At the DFT (r2SCAN) level, La5Y3 in Cmmm shows a G of 16.6 GPa, a tensile modulus of 42.0 GPa, a Poisson's ratio ν of 0.26, a ρ_calc of 5.58 g/cm^3, a bulk modulus −V(∂P/∂V) of 29.5 GPa and a universal anisotropy index (5G_V/GR + KV/KR − 6) of 1.4.

At the DFT (r2SCAN) level, C₃P₃Ta₂Ti₄ in C2/c shows a zz component of the Ta electric-field-gradient tensor in its principal axis system of -1.42 ×10²¹ V/m², a Ta-site field-gradient asymmetry parameter of 0.80, a Ta quadrupolar coupling magnitude of 109 MHz and a highest Ta NQR frequency of 21.7 MHz.

According to DFT (r2SCAN), OPoSrZn in P6₃mc has a conduction-band effective mass parallel to the ab plane of 0.11 m_e and a me*[001] of 0.24 m_e.

At the r2SCAN + SOC level, MnMoO₆Ti in P4₂nm shows a Mn orbital moment for magnetization along the c axis of -0.017 Bohr magnetons, a Mo orbital moment for magnetization along the c axis of -0.033 Bohr magnetons, a Mn orbital moment for magnetization along the a axis of -0.009 Bohr magnetons and a Mo orbital moment for magnetization along the a axis of -0.030 Bohr magnetons.

At the DFT (r2SCAN) level, EuF₆GaLi in P3̄1c shows a convex hull distance ΔE_hull of 45 meV per atom, an E_coh of 4.71 eV/atom and a ρ_calc of 4.75 g/cm^3.

At the DFT (r2SCAN) level, the 193Ir nuclear gamma resonance (NGR) spectrum of H₅IrY in Immm shows an Ir isomer shift δ (vs. Ir metal) of 0.52 mm/s.

At the DFT (r2SCAN) level, CoGe in P63/mmc shows a G of 65.2 GPa, a tensile modulus of 174 GPa, a Poisson's ratio ν of 0.33, a ρ_calc of 8.18 g/cm^3, a bulk modulus −V(∂P/∂V) of 171 GPa and a universal anisotropy index (5G_V/GR + KV/KR − 6) of 3.1. In experiments on CoGe (Ni3Sn4 type, C2/m), the density is 8.24 g/cm³ (pycnometric).

At the r2SCAN+rVV10 shifted to the HSE06 gap level, Br₃ITh in C2/m shows a refractive index at 33° from [001] at a wavelength of 589 nm of 2.03, a b-axis refractive index at 589 nm of 2.04 and a RI at 589 nm (vibration direction 26° from a) of 2.11.